r²SCAN+rVV10 run on amorphous HfSiO4, reaction Hf-O + CH3OH → Hf-OCH3 + H-O of one molecule with one Hf-O bond, at one 1.87 Å bond picked for a low product, with the attacked Hf bonded to 6 O, and the leaving O to 2 Hf at an angle of 149° to the bond, at the transition state (remark: a learned potential made the glass; other bonds change too; the attacked bond doesn't fully break) finished: Bader charge of the attacked Hf = 2.65 e, Bader charge of the leaving O = -1.26 e, Bader charge of the molecule's O = -1.24 e, Bader charge of the transferred H = 0.62 e